Simulation summary

the CoNi2Si6(100) surface (space group Immm, No. 71) (film 3.8 angstroms in thickness) was studied in r2SCAN, where its mean distance to the nearest neighbour equals 2.279 Å, its distance between the film's outermost nuclei equals 2.060 Å and its shortest distance between two atoms equals 2.271 Å.

Within r²SCAN+rVV10, the orthorhombic lithium selenoindate(010) surface (film 4.3 angstroms in thickness) is found to have a calculated smallest direct gap of 2.619 eV. As measured, bulk LiInSe2 (Pna21) has a band gap of 2.86 eV.

Within PET-MAD-S 1.6+D3(BJ) (machine-learned potential), a 2D sheet of PtS4Sn (space group P2/m, No. 10) (4-layer stack) is found to have a cleavage energy of 0.40 J/m2.

the LiPd2Sn(110) surface (space group Fm-3m, No. 225) (film 8.9 angstroms in thickness) was studied in r2SCAN, where its density of states within about 0.2 eV of the Fermi level equals 0.377 states/eV per atom.

the hexagonal diamond elemental silicon(11-20) surface (space group P63/mmc, No. 194) (7.7 Å layer with hydrogen surface passivation) was studied in MACE-MPA-0 (machine-learned potential), where its surface energy relative to the bulk and H2 molecules equals 0.034 J/m².

Within PBEsol, K substituting for Rb in vacancy-ordered double perovskite Rb2PdCl6 (space group Fm-3m) (1 in 8) is found to have a calculated widest gap near the Fermi level of 1.149 eV and a calculated gap between filled and empty levels of 1.149 eV.

Within PBEsol, the (11-20) surface of CdZnS2 (space group P3m1) (7.9 Å film) is found to have a surface energy of 0.36 J/m2.

InAlGa2P4 (space group Cm) was studied in PBE, where its shortest distance between two atoms equals 2.365 Å.

Within RPBE, the (10-10) surface plane of SnO2 (tin(IV) oxide) (space group P3121, No. 152) (film 10.6 angstroms in thickness) is found to have an ionization energy of 7.30 eV. In experiments on SnO2 (P42/mnm), the ionisation energy is 8.6 eV.

Within PBE+D3, CdCl2-type cadmium dibromide (space group R-3m, No. 166) is found to have a volume of 29.5 Å³/atom.

Na2TeO3 (sodium tellurate(IV)) (space group P-3, No. 147) was studied in PBEsol, where its energy of formation equals -1.51 eV/atom. In the lab, Na2TeO3 (P21/c) shows a formation enthalpy of -1003 kJ/mol.

Within r2SCAN, Al substituting for Cd in a sheet of CdI2 (under +2.25% of biaxial strain in its plane, 25% Al) is found to have a largest spin moment on one atom of 0.287 μB.

Within PBE+D3(BJ), H2O6V2Zr (space group P-3m1, No. 164) is found to have a lattice constant a of 5.794 Å, a lattice constant c of 5.538 Å, a density of 3.002 g/cm³, a mean distance to the nearest neighbour of 1.705 Å and a mean spacing of the layers of 5.538 Å.

Sn substituting for Sb in Na2Mn2AsSb (space group P4mm) (1 in 4) was studied in LDA (remark: not the ground state; doubtful: it includes the strain energy of another functional's geometry), where its substitution energy equals 0.64 eV.

Within LDA, the C2HfNb(110) surface (space group P4/mmm, No. 123) (film 6.9 angstroms in thickness) is found to have a density of states within about 0.2 eV of the Fermi level of 0.274 states/eV per atom.

Within PBE, a neutral W-on-Te antisite in a sheet of WTe2 (36-atom cell, W-rich) (remark: doubtful: it includes the strain energy of another functional's geometry) is found to have a defect formation energy of 4.18 eV.

The (10-10) surface plane of Ru (elemental ruthenium) (film 7.1 angstroms in thickness) was studied in PBE, where its surface energy equals 2.94 J/m2.

A (110)-oriented film of FeSbO4 (ferric antimonate) (film thickness ~7 Å, plane indexed on the ordered lattice, Se replacing the outermost O atoms) was studied in PBE, where its work function equals 4.86 eV.

Nb2Re2ScTa (space group Imm2, No. 44) was studied in r2SCAN, where its volume equals 17.9 Å³/atom.

ZrWS2Se2 (space group P3m1) was studied in PBE+D3(BJ), where its lattice constant a equals 3.392 Å and its lattice constant c equals 12.37 Å.

Within SevenNet-l3i5 (machine-learned potential), the NbO8Ti2W(001) surface (space group Immm, No. 71) (film 10.2 angstroms in thickness) is found to have a surface energy of 0.61 J/m2.

Within r²SCAN+rVV10, the ordered MgS0.8Te0.2(100) surface (space group I-4m2, No. 119) (film 4.1 angstroms in thickness) is found to have an ionization energy of 4.60 eV.

Cd_Al (site 3 of 3) in Al6TaTi (space group Cmmm, No. 65) (+1.5% biaxial strain in the (001) plane ({110} in the parent tetragonal cell), 1/24 doping) was studied in r2SCAN (remark: doubtful: it includes the strain energy of another functional's geometry), where its substitution energy equals 1.39 eV.

Within PBE, Si_Al (10-fold site) in Al4CuRu (space group R-3m, No. 166) (1 out of 16) (remark: doubtful: it includes the strain energy of another functional's geometry) is found to have a substitution energy of -0.25 eV.

Co9Nb2Ti (space group Cmmm, No. 65) was studied in PET-OMat-S (machine-learned potential), where its energy of formation equals -0.19 eV/atom.

AgPd3 (space group Pm-3m, No. 221) was studied in EAM (force field), where its shear modulus (Hill average) equals 42.96 GPa, its Young's modulus (Hill average) equals 119.0 GPa, its highest zone-centre vibration of the computed cell equals 205.6 cm⁻¹, its energy of mixing from Ag and Pd in the Fm-3m structure equals 55.25 meV/atom, its Poisson's ratio (Hill average) equals 0.385 and its longitudinal speed of sound in a polycrystal equals 4.425 km/s.

V_Ca⁰ in CaSi2 (calcium disilicide) (space group P4332, No. 212) (24-atom supercell) was studied in LDA (remark: doubtful), where its net spin moment of the cell equals 0.000 μB.

V_S⁰ (next to 3 Ti) in S2Se2TiZr (space group P3m1, No. 156) (referenced to the elemental phases, 24 atoms per supercell, biaxial ε∥ = -3% in (0001)) was studied in LDA (remark: doubtful: it includes the strain energy of another functional's geometry), where its defect formation energy equals 3.07 eV.

A (110)-oriented film of CdMgScSr (approx. thickness 8 Å, La instead of the outermost Sr) was studied in LDA, where its work function equals 3.64 eV.

The (001) surface of clinopyroxene MgGeO3 (space group C2/c) (10.3 Å film) was studied in PBE, where its ionization energy equals 6.61 eV.

Within rev-vdW-DF2, a 2D sheet of AlOCl (aluminum chloride oxide) (space group Pmmn, No. 59) (1-layer) is found to have a cleavage energy of 0.22 J/m2.

Within PBEsol, the AgAl2Cu(11-20) surface (space group P-6m2, No. 187) (film 7.1 angstroms in thickness) is found to have a mean distance to the nearest neighbour of 2.516 Å, a distance between the film's outermost nuclei of 5.736 Å and a shortest distance between two atoms of 2.385 Å.